Calculated properties

Task: estimate the rev-vdW-DF2 result for Ti(HCl)(NH2)Cl adsorbed on the N/Ti-terminated TiN(100) surface.
Answer: minimum adsorbate–surface Ti–N distance 1.90 angstrom, shortest bond between an Ti atom of the adsorbate and an Ti atom of the surface 2.88 angstrom, minimum adsorbate–surface Cl–Ti distance 2.66 angstrom, minimum adsorbate–surface N–Ti distance 2.19 angstrom, longest Ti-Cl bond length in the adsorbate 2.86 angstrom and Cl–H bond length in the adsorbate 1.32 angstrom